Computed values

A surface O atom (bonded to H and 2 Ga; donating an H bond to O; 0.3 Å below the adsorbate-free surface's top heavy atom) beside reacted H2O2 (split into HO2 (on Zn) and H (on O)) on bare amorphous InGaZnO4 (coverage 0.86 per nm²) was studied in r2SCAN ΔSCF on r2SCAN+rVV10 geometries (remark: its lab check passed, but had no case like this; one small patch, and a learned potential made the glass; other products may be lower), where its core-level O 1s binding energy (from the vacuum level of the adsorbate-free surface, calibrated to one measured line) equals 538.44 eV, its core-level O 1s binding-energy shift (relative to the substrate's own line) equals 2.40 eV, its initial-state part of the O 1s shift (relative to the substrate's own line) equals 1.52 eV and its final-state (screening) part of the O 1s shift (relative to the substrate's own line) equals 0.88 eV.

Within RPBE on r2SCAN+rVV10 geometries, one Sr atom on free-standing pristine monolayer 1T-ZrS2 (remark: not checked against measurements; may not be converged; assumes that the spin changes freely) is found to have a barrier to pass through the sheet from where it lands of 4.83 eV.

Within r2SCAN with HSE06 band edges, interstitial As in CaF2 (Fm-3m) (remark: a lower state may be missing; such peaks were too low in GaN) is found to have an emission peak if radiative (hole capture at charge +1) of 2.07 eV.

The band of the O-H stretch of hydrogen-bonded OH bonded to Mo (one mode per cell) at the reacting site after the step O-MoCl4* + H2O → O-MoCl3(OH)* + HCl (earlier: MoCl5 binds at O-H and loses Cl as HCl) on α-cristobalite SiO₂(101) surface with 4.9 single silanol groups per nm² (simulation cell of 1.6 nm²) was studied in rev-vdW-DF2 (remark: the product may have lower forms), where its mean length of the stretching bonds equals 1.013 Å.

Within rev-vdW-DF2 with HSE06 band edges, molybdenum substituting for antimony in rhombohedral Sb₂Te₃ (#166) (chemical potentials referenced to the elemental phases) (remark: an unsure finite-size correction; not checked against measurements) is found to have a formation energy with Fermi level in mid gap of 1.00 eV and a most stable charge with Fermi level in mid gap of 0.00 e.

the gas-phase dissociative electron attachment e⁻ + Ru(dmbd)(CO)2 → Ru(dmbd)(CO)⁻ + CO (dmbd: 2,3-dimethylbutadiene) was studied in B2GP-PLYP-D3(BJ)//ωB97X-D3(BJ) (remark: not checked against measurements), where its thermochemical threshold energy at 0 K equals 1.25 eV.

a single Mo adatom on Ta-substituted Cu(100) (Ta in 1/4 of the top layer) was studied in r2SCAN+rVV10 (remark: a lower site may have been missed; the adatom is metastable, as it's lower once it enters or rearranges the surface; the adatom is partly embedded, or the surface buckles under it; probably depends on the cell's size; the added element's arrangement is assumed), where its energy change on exchange with a surface atom equals -0.152 eV.

Within PBE0-D3(BJ)/SMD//B3LYP-D4, H₃O⁺-assisted Si–O bond cleavage by H₃PO₄ in the low-k organosilicate cluster model Si(CH₃)₃-OSiH₃ in aqueous solution (reactants plus 3 explicit H2O, preformed etchant complex conc. 1 M, direct non-adduct route) (remark: this method missed its lab check) is found to have a Gibbs energy barrier at 25 °C (largest rise from the reactants or any minimum reached first) of 89.2 kJ/mol and a log10 of the Eyring rate per bond in s⁻¹ (25 °C, 1 mol/L of preassociated etchant) of -2.8.